Simulation summary

Au2Ag2GaSn7 (space group #1), widely separated impurity pair by rev-vdW-DF2 (remark: doubtful: it includes the strain energy of another functional's geometry) → binding energy E_b of the defect pair (negative for attraction) -0.033 eV
Au6Ag15Zn10Ni2 (space group #12), mid pair by r²SCAN (remark: doubtful) → binding energy E_b of the defect pair (negative for attraction) 0.049 eV
Ta16V2N9 (space group C2/m), middle pair by PET-OMAD-S (machine-learned potential) → binding energy E_b of the defect pair (negative for attraction) -0.002 eV
TaNb7C4 (space group #8), small pair separation by r²SCAN (remark: doubtful: the cells may differ in a second way, such as a distortion that only some of them made, so their differences needn't come from the stated change) → binding energy E_b of the defect pair (negative for attraction) -0.074 eV
Sn3Bi12S19Cl2 (space group #157), widely separated impurity pair by LDA (remark: doubtful: it includes the strain energy of another functional's geometry) → binding energy E_b of the defect pair (negative for attraction) 0.379 eV
Bi3Sb3O3AsS5 (space group #35), mid pair by TM (remark: doubtful: it includes the strain energy of another functional's geometry) → binding energy E_b of the defect pair (negative for attraction) 1.013 eV
CdMo11Ir4 (space group I41/amd), far pair by GGA-PBEsol (remark: doubtful) → binding energy E_b of the defect pair (negative for attraction) 0.651 eV
Hf9Zr3N5F (space group #8), mid pair by HISS (remark: doubtful: it includes the strain energy of another functional's geometry) → binding energy E_b of the defect pair (negative for attraction) -0.024 eV
Ca6Mg3Cu10Au2Ga9 (space group #3), widely separated impurity pair by HSE (remark: doubtful: it includes the strain energy of another functional's geometry) → binding energy E_b of the defect pair (negative for attraction) -0.481 eV
Mg8PSe7 (space group #74), mid pair by PBEsol+SOC (remark: doubtful: it includes the strain energy of another functional's geometry) → binding energy E_b of the defect pair (negative for attraction) -0.041 eV
Li2Ga22Ge3 (space group P1), close pair by HSE (remark: doubtful: it includes the strain energy of another functional's geometry) → binding energy E_b of the defect pair (negative for attraction) -0.397 eV
Hg2Zn6SeS7 (space group #6), widely separated impurity pair by GGA-PBEsol → binding energy E_b of the defect pair (negative for attraction) -0.013 eV
Mo4MgAl19 (space group #1), small pair separation by GGA-PBEsol (remark: doubtful: the reference from which the result counts may be unsound) → binding energy E_b of the defect pair (negative for attraction) 0.190 eV
Cr2PtRh5 (space group #42), small pair separation by CHGNet 0.3.0 (machine-learned potential) → binding energy E_b of the defect pair (negative for attraction) 0.030 eV
SnBGe10 (space group #1), mid pair by PET-OMAD-S (machine-learned potential) → binding energy E_b of the defect pair (negative for attraction) 0.086 eV
Ta4B7P (space group Pmm2), middle pair by HISS (remark: doubtful: it includes the strain energy of another functional's geometry) → binding energy E_b of the defect pair (negative for attraction) -1.077 eV
CdAg5Al10 (space group #44), mid pair by HSE (remark: doubtful: it includes the strain energy of another functional's geometry) → binding energy E_b of the defect pair (negative for attraction) -0.052 eV
TaTi7Ru6Cu2 (space group #47), mid pair by r2SCAN+SOC (remark: doubtful: it includes the strain energy of another functional's geometry) → binding energy E_b of the defect pair (negative for attraction) 0.006 eV
Fe4RuSi7 (space group Amm2), far pair by HSE (remark: doubtful: it includes the strain energy of another functional's geometry) → binding energy E_b of the defect pair (negative for attraction) 1.210 eV
NbGa5Se9 (space group P1), far pair by WC (remark: doubtful: it includes the strain energy of another functional's geometry) → binding energy E_b of the defect pair (negative for attraction) -0.036 eV
Cs7KCd4Pb4 (space group Cm), close pair by LDA (remark: doubtful: it includes the strain energy of another functional's geometry) → binding energy E_b of the defect pair (negative for attraction) 0.043 eV
Cd4Zn3SeS6 (space group #5), mid pair by r2SCAN+SOC (remark: doubtful: it includes the strain energy of another functional's geometry) → binding energy E_b of the defect pair (negative for attraction) 0.005 eV
Ge6Si9Sb (space group #1), small pair separation by WC (remark: doubtful: it includes the strain energy of another functional's geometry) → binding energy E_b of the defect pair (negative for attraction) 0.346 eV
Sc4CdGa11 (space group #40), widely separated impurity pair by PET-OMAD-S (machine-learned potential) → binding energy E_b of the defect pair (negative for attraction) 0.032 eV